Calculated properties

When Au at a substitutional site paired with Na at an interstitial site in diamond cubic silicon (charge -1, spin 1/2, about C1 symmetry, nucleus: Si with 4 Si at 2.33 to 2.36 Å, 5.94 Å from the atom with the most spin) is calculated with r²SCAN on HSE06 geometries, the Voronoi spin population of the atom is 0.029 electrons.
When a substitutional Sr impurity at the Hf site in hafnia (Pca2₁) (charge -1, spin 1/2, about C1 symmetry, nucleus: Hf with 7 O at 2.02 to 2.24 Å, 2.08 Å from the atom with the most spin) is calculated with r²SCAN on HSE06 geometries (remark: this charge is never the stable one; the electron may be partly the host's own), the Voronoi spin population of the atom is -0.012 electrons.
When a substitutional Ga impurity at the Si site paired with a substitutional Ga impurity at the Si site in 4H-silicon carbide (P6₃mc) (4H polytype, charge -1, spin 1/2, on the hexagonal site of Si and the hexagonal site of Si, about Cs symmetry, nucleus: Si with 4 C at 1.83 to 1.89 Å, 1.83 Å from the atom with the most spin) is calculated with DD-PBE0 on HSE06 geometries, the Voronoi spin population of the atom is 0.003 electrons.